Simulation summary

crystal  theory  interatomic distance from gallium to the nitrogen atom of the leaving ligand in the reactant [Å]  total Mayer-Wiberg bond order to the leaving ligand  relaxed force constant of the bond that breaks [N/m]  net charge on the dissociating ligand in the undissociated reactant from Bader analysis [e]  electronic dissociation energy to unrelaxed fragments [kJ mol⁻¹]
gas-phase reaction Ga(NMe2)2(OH) → Ga(NMe2)(OH) + NMe2  PBE0-D3(BJ)  1.810  0.92  371  -0.54  300